GGA-PBEsol run on monoclinic CsAlS2 (cesium aluminum sulfide) (C2/c), -0.75% uniaxial strain along [010] finished: hole effective mass (harmonic mean over directions) = 1.850 mₑ, E(ε) − E(0) = 0.125 meV atom⁻¹, uniaxial stress σ (positive in tension) = -0.146 GPa
MACE-MPA-0 (machine-learned potential) run on triclinic BiSbSe3 (P-1) finished: formation energy per atom = -0.33 eV/atom
GGA-PBEsol run on trigonal intermetallic MnFe (P-3m1) finished: computed band-gap energy = 0.00 eV
DSH run on C12H12N2Po2 (P-1) finished: computed band-gap energy = 2.48 eV